First-principles data

the oxygen-vacancy–hydrogen complex near the interface of m-HfO₂(001) grown on a-SiO₂ (distance to interface 1 = 0.7 Å, in m-HfO₂) was studied in r²SCAN (remark: one site in one model; the defect moves or rebonds away from this site; the passivant doesn't stay bonded at the defect; includes a wider rearrangement of the stack; its depth differs with its charge; not checked against measurements), where its binding energy (positive if bound) relative to interstitial H 4.7 Å into the monoclinic HfO2 (Fermi level at the VBM of monoclinic HfO2) equals 0.46 eV and its binding energy (positive if bound) relative to interstitial H 4.7 Å into the monoclinic HfO2 (Fermi level at mid-gap of monoclinic HfO2) equals 0.46 eV.